DFT results

trigonal Co₂RhRu [P3m1], +0.75% (0001) biaxial strain | DFT-PBEsol | volume 12.2 Å³ per atom